First-principles data

An In atom (bonded to 6 O; 3.28 Å from the defect) at interstitial H (charge +1; as a hydroxyl; nearest metals Zn at 2.3 Å, Zn at 2.3 Å, In at 2.5 Å, In at 2.6 Å and In at 2.7 Å) in amorphous In-Zn oxide (In:Zn = 5:1) was studied in HSE06 on r²SCAN geometries (remark: such values missed their lab check, which had only other elements; a learned potential made the glass), where its quadrupole coupling C_Q of ¹¹⁵In equals -156 MHz.